Calculated properties

Formula; Space group; System; lab value; Method; Remark; Bulk modulus [GPa]
Co2NbTi3; #123; -; -; PET-OMat-S (machine-learned potential); -; 149
Ag3AsSe4; #215; -; -; DFT-r2SCAN; -; 51
ScKSSe; #160; -; -; DFT (LDA); -; 55
Zn2SeO; #115; -; -; DFT-r2SCAN; -; 96
PdSrCl6; #148; -; -; DFT-r2SCAN; -; 26
WNb6Si; #200; at the lattice parameters of V6WSi; -; DFT-r2SCAN; -; 460
Sc2Co4SnGe; P4/nmm; -; -; DFT-PBEsol; -; 166
Al3Co3WTa; #25; -; -; DFT-r2SCAN; doubtful; 183
Mo2ScB6; #191; -; -; DFT-HSE06; -; 286
SbNO; #9; -; -; DFT-r2SCAN; -; 22
Ni15Pt; #187; -; -; SevenNet-l3i5 (machine-learned potential); -; 218
Ga3In3P2Sb4; Cm; -; -; PET-OMAD-S (machine-learned potential); -; 50
MgMnZn2N; P4/mmm; -; -; MACE-MPA-0 (machine-learned potential); not the ground state; 83
AlInSe2; #123; -; -; optPBE-vdW; -; 53
ScNi; Pm-3m; -; -; DFT-r2SCAN; -; 117
CaTeO4; #88; -; -; DFT-r2SCAN; -; 87
Al2InAs3; #9; -; -; MACE-MPA-0+D3(BJ) (machine-learned potential); -; 77
Zr6C; #162; -; -; HSEsol; -; 111
InAs; #186; at the lattice parameters of InSb; unstrained InAs (4-coordinated, F-43m): bulk modulus = 59.2 GPa; PET-OMat-S+D3(BJ) (machine-learned potential); -; 17
IrNbCa2O6; #225; -; -; DFT-r2SCAN; -; 201
CsPO2; P3121; -; -; DFT-r2SCAN; -; 15
C8H12O4; #2; -; -; PET-OMAD-S+D3(BJ) (machine-learned potential); -; 17
ZnPt6Sc; #123; -; -; DFT-PBEsol; -; 236
Al3PtRu2; #65; -; -; DFT-PBEsol; -; 218
SnCo2Pt5; #139; at the lattice parameters of Ni5Co2Sn; -; MACE-MPA-0 (machine-learned potential); -; 614
Cs3H2F; #63; -; -; WC; -; 15
PbCs2F6; #225; -; -; SevenNet-l3i5 (machine-learned potential); -; 13
Ti4PbSiN2; P-6m2; -; -; PET-OMat-S (machine-learned potential); -; 148
Al4AgCuNi6; #139; -; -; PET-OMat-S (machine-learned potential); -; 152
TiZr4LuGe4; #83; -; -; SevenNet-l3i5 (machine-learned potential); -; 122
SrHSeBr; #186; -; -; DFT-r2SCAN; -; 20
LuCu6N8; Fm-3m; on the lattice of LuCu6O8; -; DFT-r2SCAN; -; 135